{"formula": "HfZr2TiO8", "sg": "I-4", "xc": "PBEsol", "mean atomic volume [A^3/atom]": 10.8}
{"formula": "GaBNSb", "sg": "Pmm2", "case": "on the lattice of AlBNSb", "xc": "PBEsol", "avg. NN distance r_NN [angstrom]": 1.888, "avg. NN distance at the Ga site (2 neighbors) [angstrom]": 2.084}
{"formula": "Mg5ZnO6", "sg": "C2/m", "case": "+2.4% biaxial strain in the (001) plane", "xc": "rigid-ion Morse (force field)", "energy difference ΔE with respect to the unstrained lattice [meV atom⁻¹]": 10.27, "mean biaxial stress (tension positive) [GPa]": 6.839}
{"formula": "W2O3Te3", "sg": "Cmm2, orthorhombic", "xc": "PBEsol", "calculated band gap [eV]": 0.00}
{"formula": "GaSn", "sg": "I-4m2", "xc": "r2SCAN", "mean atomic volume [A^3/atom]": 23.1}
{"formula": "L11 PtCu", "sg": "R-3m, rhombohedral", "case": "-1% axial strain in the [0001] direction", "xc": "MEAM (force field)", "mean atomic volume [A^3/atom]": 13.8}
{"formula": "w-AlN", "case": "shear strain of +3.38% between the [1-100] and [0001] directions", "xc": "PBE", "energy difference ΔE with respect to the unstrained lattice [meV atom⁻¹]": 4.256, "shear stress τ [GPa]": 3.790}
{"formula": "Ta-W-Mo compound TaW4Mo3", "sg": "Cmmm, orthorhombic", "case": "-1% axial strain in the [010] direction", "xc": "PET-OMat-S (machine-learned potential)", "energy difference ΔE with respect to the unstrained lattice [meV atom⁻¹]": 1.524, "uniaxial stress σ (positive in tension) [GPa]": -2.999}
{"formula": "La2Ti2O7", "sg": "Cmc21", "xc": "r2SCAN", "maximum first-shell La–neighbour separation r_max [angstrom]": 3.082}
{"formula": "VNbC2 (vanadium niobium carbide)", "sg": "P-6m2, hexagonal", "case": "at a pressure of 15 GPa", "xc": "LDA", "mean density of states in a window of roughly ±0.2 eV centred on E_F [states/eV per atom]": 0.879, "mean magnitude of the group velocity on the Fermi surface [10⁵ m/s]": 2.848, "maximum local spin moment [μ_B]": 0.001}
{"formula": "BaCaCu4O4", "sg": "I-4m2", "xc": "MACE-MPA-0+D3(BJ) (machine-learned potential)", "remark": "without LO-TO splitting", "highest Γ-point phonon frequency [cm-1]": 596}
{"formula": "GeBi2S2Te2", "case": "free-standing 2D crystal, ε_yy = +3.2%, other strain components zero, y in-plane and ⊥ shortest lattice vector", "xc": "PBEsol", "lowest Γ-point phonon frequency excluding acoustic modes (imaginary reported as negative) [cm-1]": 35.94}
{"formula": "IrPdSi2 (iridium palladium silicide)", "sg": "Pmn21, orthorhombic", "case": "+3% (001) biaxial strain", "xc": "PET-MAD-S 1.6 (machine-learned potential)", "mean atomic volume [A^3/atom]": 14.9}
{"formula": "TiO2", "sg": "Pnma", "case": "+3% biaxial strain in the (001) plane", "xc": "PBE", "lattice constant a [angstrom]": 6.157, "lattice constant b [angstrom]": 3.885, "unit cell dimension c [angstrom]": 8.630, "density ρ [g/cm^3]": 2.570, "avg. NN distance r_NN [angstrom]": 1.863, "minimum first-shell distance around Ti [angstrom]": 1.820, "lab value": "unstrained TiO2 (tetragonal 4/mmm): density = 4.25 g/cm³ (single crystal)"}
{"formula": "MoS2 (molybdenum sulfide)", "case": "free-standing 2D crystal", "xc": "LDA", "lowest Γ-point phonon frequency excluding acoustic modes (imaginary reported as negative) [cm-1]": 290.2}
{"formula": "laurite (RuS2)", "case": "-0.75% (001) biaxial strain", "xc": "PBEsol", "calculated band gap [eV]": 0.47, "lab value": "unstrained RuS2 (Pa-3): band gap = 1.3 eV (indirect)"}